Calculated properties

Formula  Symmetry  System  Method  Remark  Result
t-Hf0.5Zr0.5O2 (110) slab in vacuum (P42/nmc, 6 cation layers)  -  indices based on a 3.6 × 3.6 × 5.2 Å unit cell, layered Hf/Zr ordering, 1 adsorbed H2O per face, 26 Å² surface cell  r2SCAN on r2SCAN+rVV10 geometries  the same calculation in r2SCAN+rVV10 missed its lab check; it may have no barrier to the lower form; only metastable  surface energy (mean of both faces, relative to the crystal and free H2O at 0 K) 0.75 J/m²; energy change from the bare film (per H2O taken up, negative if favorable) -1.908 eV
amorphous 10:1:1 indium-gallium-zinc oxide  -  O atom (bonded to 4 In; 2.73 Å from the defect) at interstitial H (charge -1; as H on metal; nearest metals In at 2.0 Å, In at 2.0 Å, In at 2.5 Å, In at 3.0 Å and Zn at 3.1 Å)  r2SCAN  not checked against measurements; a learned potential made the glass; usually not the lowest form at this charge; without the cell's charged background, about 0.2 eV higher per unit of positive charge; with the core hole its sign may differ  initial-state O 1s binding-energy shift (relative to its element's mean in the defect-free film) -0.43 eV; initial-state O 1s binding-energy shift (relative to the same atom without the defect) -0.03 eV
gaseous Ni(iPr-amd)  -  name: (N,N'-diisopropylacetamidinato)nickel  ωB97X-D3(BJ)  -  Hirshfeld charge on the Ni atom 0.20 e; Hirshfeld charge on the N,N'-diisopropylacetamidinato ligand -0.19 e; Hirshfeld spin population on the Ni atom 0.93; Hirshfeld spin population on the N,N'-diisopropylacetamidinato ligand 0.06
the gas-phase reaction Sn(OEt)4 → SnH(OEt)3 + MeCHO  -  -  CCSD(T)//PBE0-D3(BJ)  not checked against measurements  activation enthalpy at 298 K (one step) 195.8 kJ/mol
the gas-phase reaction AlEt2Cl + NH3 → AlEt2(NH2) + HCl  -  -  ωB97M-V//PBE0-D3(BJ)  not checked against measurements  reaction enthalpy at 298 K 73.4 kJ/mol; Gibbs energy of reaction at 298 K and 1 bar 77 kJ/mol; Gibbs energy of reaction at 500 K and 1 bar 78 kJ/mol; Gibbs energy of reaction at 700 K and 1 bar 79 kJ/mol
antiparallel bilayer of GaSe-type AlS on H-MoTe2 in AbA CbbC stacking  -  stacking listed bottom to top, anions in uppercase, layers strained to a common in-plane lattice constant  rev-vdW-DF2 with spin-orbit coupling  not checked against measurements  valence band maximum relative to the vacuum above (at K) -4.903 eV; share of the valence band maximum on layer 1 from the bottom 100 %; share of the valence band maximum on layer 2 from the bottom 0.00 %; conduction band minimum relative to the vacuum above (at M) -4.331 eV; share of the conduction band minimum on layer 1 from the bottom 4 %; share of the conduction band minimum on layer 2 from the bottom 96 %
perovskite SrHfO3 with 6 Ba for Sr in 8 formula units  -  one quasi-random cell, stress-free, space group P2/m  r2SCAN+rVV10  not checked against measurements; its symmetry isn't settled  share of O in the valence band edge 0.99; share of Hf in the conduction band edge 0.86; share of Ba in the conduction band edge 0.06; share of O in the conduction band edge 0.05
PdBi2  I4/mmm  r2SCAN structure  PBEsol + Boltzmann transport with a constant relaxation time  the same calculation in r2SCAN missed its lab check on Hall coefficients for a constant mean free path; without dispersion, so weakly bound layers or chains may lie too far apart; the lattice has imaginary phonons at 295 K in one or more functionals  ordinary weak-field Hall coefficient at 295 K (negative if electron-like) (field along a) -0.814 ×10⁻¹⁰ m³/C; ordinary weak-field Hall coefficient at 295 K (negative if electron-like) (field along c) -1.71 ×10⁻¹⁰ m³/C; ordinary weak-field Hall coefficient at 295 K (negative if electron-like) (averaged over directions) -1.11 ×10⁻¹⁰ m³/C
tetragonal Nb4N3  No. 139  vacancy-mediated aluminum diffusion, occupying the Nb lattice site, associated with a missing Nb atom  RPBE on r2SCAN geometries  the same calculation in r2SCAN missed its lab check  activation energy of diffusion at a fixed vacancy concentration 3.13 eV
*SiBrCl3 → *SiBrCl2 + *Cl on C54-TiSi2(111) (Si-terminated)  -  -  rev-vdW-DF2  this method missed its lab check  activation barrier from the adsorbed reactant 0.58 eV; energy of the transition state relative to the gas-phase reactant 0.16 eV
HfCp2Me2 adsorbed on bare Cu2O(111)  -  coverage 0.81 per nm², intact  r2SCAN+rVV10  the surface is metastable, as it has a lower form; at best metastable, as a reacted form is lower in r2SCAN+rVV10  shortest bond from adsorbate C to surface Cu 2.13 Å; shortest bond from adsorbate H to surface Cu 1.87 Å; largest change in Hf-C bond length on adsorption 0.075 Å; largest change in C-H bond length on adsorption 0.020 Å
clean GaP(110)  -  reaction Mg(C5H5)2(g) → MgC5H5* + C5H5* (dissociative adsorption; MgC5H5 goes to the Ga atom and C5H5 to the P atom) at two top atoms that surface each other across a trough (bare Ga and bare P), 1.25 nm² cell  r2SCAN+rVV10  not checked against measurements  adsorption energy before reaction (negative if bound) -1.07 eV; reaction energy (from the separated reactants to the product) -0.24 eV
low-density non-crystalline InGaZnO4 (mass density 5.24 g/cm³)  -  14 non-hydroxyl O atoms (those within 4 Å of the defect) at an O vacancy holding two H (charge +2; as one H on metal and a hydroxyl; the missing O was bonded to 2 Ga and 1 Zn; nearest metals Ga at 1.7 Å, Ga at 1.9 Å, In at 4.0 Å, Ga at 4.0 Å and Zn at 4.2 Å)  r2SCAN  not checked against measurements; a learned potential made the glass; without the cell's charged background, about 0.2 eV higher per unit of positive charge  mean initial-state O 1s binding-energy shift (relative to the same atoms without the defect) 0.18 eV
the reaction SiHI* → SiI* + H* on Si-terminated TiSi(210) (axes b < c < a)  -  -  harmonic transition-state theory on optB88-vdW//rev-vdW-DF2  the same calculation in rev-vdW-DF2 missed its lab check on barriers  log10 of the forward rate constant in s⁻¹ (200 °C) 9.1; log10 of the forward rate constant in s⁻¹ (300 °C) 9.9; log10 of the forward rate constant in s⁻¹ (400 °C) 10.4; log10 of the backward rate constant in s⁻¹ (300 °C, per site at unit coverages) 11.9
the gas-phase oxygen transfer RuO4 + CO → RuO3 + CO2  -  -  PW6B95-D3(BJ)//ωB97X-D3(BJ)  the same calculation in ωB97M-V missed its lab check on activation energies; spin-contaminated; a far lower saddle may exist  activation enthalpy at 298 K (from separated reactants, singlet path) 95.2 kJ/mol
anatase TiO2 with 1 Sr for Ti and 2 interstitial H in 16 formula units  -  lowest arrangement found, stress-free, space group C2, the ideal anatase cell's axes a ≤ b  PBEsol on r2SCAN+rVV10 geometries  this method missed its lab check  optical permittivity along a 6.29; optical permittivity along b 6.29; optical permittivity along c 5.81
Rh(111) (clean surface)  -  C atom (in C2H5; bonded to 2 H and C, and to Rh of the surface) of the adsorbed product of the step ZnEt2 → ZnEt* + Et*, areal coverage of 1.01 per square nanometer  PBEsol ΔSCF on r2SCAN+rVV10 geometries  not checked against measurements; the product may have lower forms  core-level C 1s binding-energy shift (relative to C bonded to 3 H and C in gaseous ZnEt2, after adding the adsorbate-free surface's work function) -2.07 eV
orthorhombic Si2N2O  No. 36  germanium-for-silicon substitution, charge -1, spin 1/2, about C1 symmetry, nucleus: Ge with 1 O at 1.89 Å and 3 N at 1.89 to 1.95 Å, part of the defect and with the most spin  DD-PBE0 on HSE06 geometries  this charge is never the stable one  quadrupole coupling eQVzz/h of ⁷³Ge 30.8 MHz; net spin on the atom (in its Voronoi cell) 0.436 electrons
0.25 ML O(hcp)/Ru(0001)-(2×2)  -  surface Ru atom (bonded to O and 9 Ru, and to Zr of the adsorbate; 1.2 Å below the adsorbate-free surface's top heavy atom) beside intact adsorbed Zr(NMe2)4, areal coverage of 0.99 per square nanometer  r2SCAN on r2SCAN+rVV10 geometries  -  Bader charge of Ru (ground state) 0.01 e; Bader charge of Ru (with the core hole, counting its charge) -0.28 e
isolated slab with 8 metal-atom layers built from bulk P21/c ZrO2 in the (-101) orientation  -  2 H2O adsorbed on each surface per 35 Å² cell  one-shot HSE06 on r2SCAN+rVV10 orbitals and geometries  the same calculation in r2SCAN+rVV10 missed its lab check  surface energy (mean of both faces, relative to the crystal and free H2O at 0 K) 0.13 J/m²; energy change from the bare film (per H2O taken up, negative if favorable) -1.367 eV
cubic RhAl  No. 221  free-standing (110) slab, 0.63 nm thick,, 3 atomic planes, ordered array of 8 N adatoms per nm² on the upper surface  RPBE on rescaled r2SCAN geometries  functionals differ widely on its moments  density of states at the Fermi level (per atom of the conductor) 0.681 states/(eV atom)
cubic MgO  No. 225  carbon-for-oxygen substitution, most stable configuration of each charge state  DD-r2SCAN  the supercell may bias an open shell's anisotropy; not checked against measurements  slope of the formation energy with tensile biaxial strain in the (001) plane (charge 0) -108 meV/%; slope of the formation energy with tensile strain under uniaxial stress along [110] (charge 0, minimum over orientations) -77 meV/%; slope of the formation energy with tensile strain under uniaxial stress along [110] (charge 0, maximum over orientations) -24 meV/%
the gas-phase dissociation ZnH(OiPr)⁻ → ZnH⁻ + OiPr  -  -  ωB97M-V//ωB97X-D3(BJ)  not checked against measurements; the ion is at best metastable  dissociation energy at 0 K 2.86 eV
4H-SiC  P63mc  interstitial C next to interstitial O, 4H polytype, charge +1, Cs symmetry, local vibrational mode: the 4th highest of 4, in a phonon gap  r2SCAN  -  share of the mode's kinetic energy (on the defect's O) 0.29; share of the mode's kinetic energy (on a Si 1.72 Å from the defect's C) 0.21; share of the mode's kinetic energy (on a C 1.47 Å from the defect's O) 0.06; share of the mode's kinetic energy (on a Si 1.66 Å from the defect's O) 0.06; angle of the motion from the c axis (for the defect's O) 75 degrees
Ge dangling bond, two Ge and one Si backbonds, near the SiO2/Si0.25Ge0.75(001) interface with relaxed Si0.25Ge0.75  -  0.5 Å into the Si0.25Ge0.75 from interface 2, total charge 0, reaction: Ge• + H2 → Ge-H + H  RPBE  one path at one site in one model; the released atom ends up bonded, not free; more than one step, with one saddle converged; the same calculation in HSE06 missed its lab check  forward barrier 1.70 eV
the gas-phase dissociative ionization e⁻ + Fe(OH)2 → Fe(OH) + OH⁺ + 2 e⁻  -  -  CCSD(T)//ωB97X-D3(BJ)  not checked against measurements; a ground state's spin is unsure  thermochemical threshold energy at 0 K 17.57 eV
gas-phase oxidative addition RhCp(CO) + Si2H6 → Rh(SiH3)2Cp(CO)  -  -  r2SCAN-D4//ωB97X-D3(BJ)  the same calculation in ωB97M-V missed its lab check on transition metals' reaction enthalpies  reaction enthalpy at 298 K -273.5 kJ/mol
Al(CH3)3I* on γ-TiAl(110) with Al termination  -  -  rev-vdW-DF2  -  net Bader charge on the adsorbate -0.82 e; work function change on adsorption (one adsorbate per 1.37 nm²) 0.46 eV; highest harmonic wavenumber of the adsorbate 3072 cm-1
cleavage of free RuF3(OH)⁺ into RuF3 and OH with the charge remaining on RuF3  -  -  ωB97M-V//ωB97X-D3(BJ)  not checked against measurements; a ground state's spin is unsure  dissociation energy at 0 K 2.70 eV
aq. reaction producing SiH2(OH)2 + SiH2(SiH3)2 from H2O + SiH(SiH3)2(SiH2OH)  -  non-ionized species at 1 mol·L⁻¹ in pure water, solvent not modeled explicitly  r2SCAN-D4/SMD//B3LYP-D4  checked against only a few measurements  Gibbs energy of reaction at 25 °C -101.9 kJ/mol
the gas-phase dissociative electron attachment e⁻ + WOI2 → WI2⁻ + O  -  -  CCSD(T)//ωB97X-D3(BJ)  not checked against measurements; a large triples correction  thermochemical threshold energy at 0 K 5.31 eV
gas-phase dissociation Ta(tBu)F4⁺ → Ta(tBu)F3⁺ (rearranged) + F  -  -  ωB97M-V//ωB97X-D3(BJ)  not checked against measurements  dissociation energy at 0 K 3.86 eV